Simulation summary

When Si–O bond scission in aqueous Si(OH)3-OSi(OH)F2, a molecular model of SiO2, by H2O with the aid of H3PO4 (explicit solvation by 3 further H2O, 1 mol dm⁻³ etchant, by an associative mechanism) is calculated with ωB97M-V/SMD//B3LYP-D4 (remark: this method missed its lab check), the electronic energy of the post-reaction complex with respect to the separated reactants is -51.5 kJ/mol.

We ran r²SCAN on an O atom (bonded to 2 Ga and 1 Zn at 1.83 to 1.90 Å) in a-In–Ga–Zn–O with cation ratio In:Ga:Zn = 2:2:1 (defect-free quenched configuration #5) (remark: such values missed their lab check; a learned potential made the glass) and found that its ¹⁷O NMR quadrupolar coupling parameter C_Q is 5.81 MHz and its asymmetry parameter η of the electric field gradient tensor is 0.24.

When a 2-atom Zn cluster on W(110) (lowest heaped or upright form) is calculated with r2SCAN+rVV10, the shortest Zn-Zn internuclear distance in the cluster is 2.45 angstrom, the distance to the nearest surface W atom is 2.58 angstrom, the cluster charge by Bader (QTAIM) partitioning is 0.06 e, the μ_spin(cluster), Hirshfeld is 0.0 μ_B and the energy to detach the cluster from the support with its shape held frozen (positive if bound) is 2.74 eV.

When the reaction of adsorbed H2 with adsorbed O to give adsorbed OH and adsorbed H on the Si-terminated (112) surface of tetragonal MoSi2 is calculated with RPBE//rev-vdW-DF2 (remark: the surface itself rearranges), the reaction barrier referenced to the separately adsorbed reactants is 0.84 eV.

We ran r2SCAN+rVV10 on an unsupported ultrathin film of rutile-phase TiO2 (P42/mnm) consisting of 6 cation planes parallel to (110) (p(2×1) cell, clean slab) (remark: not checked against measurements) and found that its effective coordination number (ECoN) of cation layer 1, counted from the surface (average of the two surfaces) is 5.0, its effective coordination number (ECoN) of cation layer 2, counted from the surface (average of the two surfaces) is 5.6 and its effective coordination number (ECoN) of cation layer 3, counted from the surface (average of the two surfaces) is 5.7.

We ran r²SCAN on a Zn atom (bonded to 4 O; 2.28 Å from the defect) at an O vacancy (charge +2; the missing O was bonded to 1 In and 3 Zn; nearest metals Zn at 2.3 Å, Zn at 2.3 Å, Zn at 2.5 Å, In at 2.5 Å and Zn at 3.0 Å) in indium zinc oxide (amorphous, 1 In per 1 Zn) (remark: not checked against measurements; a learned potential made the glass; without the cell's charged background, about 0.2 eV higher per unit of positive charge; with the core hole its sign may differ) and found that its initial-state Zn 1s binding energy relative to the average for zinc in the defect-free film is 0.58 eV and its initial-state Zn 1s core-level shift (CLS) from the same atom's binding energy in the pristine structure is 0.75 eV.

When the (Vac_N + H_i) complex in AlN (defect charge of -2) is calculated with r²SCAN (remark: such values missed their lab check), the initial-state N 1s core-level shift ΔE_B with respect to the perfect crystal for the atom at 2.5 Å from the defect centre is -1.20 eV, the N 1s BE(defective) − BE(pristine), initial state only, 2-atom mean for the lower-valued of 2 kinds of site at 2.6 Å from the defect centre is -1.40 eV, the initial-state chemical shift of the nitrogen 1s binding energy, referenced to the perfect lattice, for the atom with the higher value of 2 distinct kinds lying 2.6 Å from the centre of the defect is -1.35 eV, the N 1s binding energy shift from the defect-free crystal in the initial-state approximation, for one atom 3.4 Å from the defect centre (lower value of 2 site types at this distance) is -1.25 eV, the initial-state chemical shift of the nitrogen 1s binding energy, referenced to the perfect lattice, for the atom with the higher value of 2 distinct kinds lying 3.4 Å from the centre of the defect is -0.86 eV and the initial-state N 1s core-level shift ΔE_B with respect to the perfect crystal for the atom at 3.6 Å from the defect centre is -1.22 eV.

When a Cl atom (bonded to Si, and to Si of the surface; Cl-Si 2.20 Å, Cl-surface Si 2.26 Å; one of 2 alike) of intact adsorbed SiCl4 on beta-Si3N4 (0001) (clean surface) (surface coverage 0.67 nm⁻²) is calculated with PBEsol ΔSCF on r2SCAN+rVV10 geometries (remark: its lab check passed, but had no case like this; the surface is metastable, as it has a lower form; at best metastable, as a reacted form is lower), the Cl 2p3/2 XPS peak position on a binding-energy scale zeroed at the adsorbate-free surface's vacuum level and calibrated with one measured line is 206.55 eV.

We ran HSE06 (partly with r2SCAN force constants) + T-matrix and Boltzmann transport on As on Ga's site in ZnInGaO4 in R3m (ordered model, charge +2, no free-carrier scattering, 1e20 defects/cm³) (remark: the same calculation in r2SCAN missed its lab check on dopants that give free carriers; the defect's scattering is probably a little low; the real, disordered material conducts heat much less well) and found that its in-plane (⊥ c) lattice thermal conductivity at room temperature is 24.8 W m-1 K-1 and its c-axis lattice thermal conductivity κ_L at room temperature is 18.5 W m-1 K-1.

We ran r²SCAN on an O atom (bonded to 2 Ga and 1 Zn; 2.77 Å from the defect) at an O vacancy (charge 0; the missing O was bonded to 2 Ga and 2 Zn; nearest metals Zn at 1.6 Å, Ga at 1.6 Å, Zn at 2.2 Å, Ga at 2.3 Å and Ga at 3.2 Å) in gallium zinc oxide (amorphous, 5 Ga per 1 Zn) (remark: such values missed their lab check; a learned potential made the glass) and found that its ¹⁷O NMR quadrupolar coupling parameter C_Q is 5.70 MHz and its asymmetry parameter η of the electric field gradient tensor is 0.63.

We ran HSE06 on the (Al_Hf + H_i) complex in ordered Hf0.5Zr0.5O2 in Pc (alloy with ordered site occupancies, energetically preferred defect structure taken separately for each charge) (remark: not checked against measurements) and found that its relaxation volume in charge state 0 is -0.8 Å³, its slope of the defect formation energy versus biaxial strain in the (001) plane (tensile positive) for charge state 0 is 34 meV/% and its strain derivative of the defect formation energy under uniaxial tension along [100], charge state 0 is -57 meV/%.

When tetragonal (P42/nmc) Hf0.5Zr0.5O2 with Yb on 18.8% of the cation sites and compensating vacancies on 4.69% of the O sites (stress-free, one quasi-random Hf13Zr13Yb6O61 cell) is calculated with LDA (remark: not checked against measurements; nearer to cubic than to tetragonal), the mean optical dielectric constant is 5.16.

When a single W adatom on diamond(111), with one H on each top C atom is calculated with rev-vdW-DF2 (remark: the same calculation in r2SCAN+rVV10 missed its lab check on barriers; a lower site between the capping atoms may have been missed), the adatom migration barrier for hopping in the most favorable direction is 0.005 eV.

We ran r²SCAN on an O vacancy (charge +1; the missing O was bonded to 1 Ga and 3 Zn; nearest metals Zn at 1.4 Å, Zn at 2.1 Å, Zn at 2.2 Å, Ga at 2.3 Å and Zn at 3.4 Å) in gallium zinc oxide (amorphous, 1 Ga per 5 Zn) (remark: not checked against measurements; a learned potential made the glass; this form is never the stable one in HSE06) and found that its rms width of the whole ESR spectrum from In, Ga and H hyperfine coupling is 2.9 mT, its standard deviation of the complete electron paramagnetic resonance line shape from hyperfine coupling to all indium, gallium and hydrogen nuclei but the single largest contributor is 2.3 mT and its spin participation ratio (as a fraction of a cell of about 150 atoms) is 0.065.

We ran PBEsol on r2SCAN geometries on Ni diffusing interstitially in TiB2 in P6/mmm (remark: not checked against measurements; may not be converged with the cell's size) and found that its dissolution energy of Ni at the rate-limiting saddle point (reference: bulk nickel) is 7.31 eV.

When VCl2 in C2/m is calculated with r2SCAN+rVV10//rev-vdW-DF2 (remark: not checked against measurements; open d shells are described poorly without a U), the Δ_fG at T = 200 °C, harmonic, referenced to V(s) + Cl2(g) at p(Cl2) = 1 bar is -1.497 eV atom⁻¹, the Δ_fG at T = 300 °C, harmonic, referenced to V(s) + Cl2(g) at p(Cl2) = 1 bar is -1.443 eV atom⁻¹ and the Δ_fG at T = 400 °C, harmonic, referenced to V(s) + Cl2(g) at p(Cl2) = 1 bar is -1.388 eV atom⁻¹.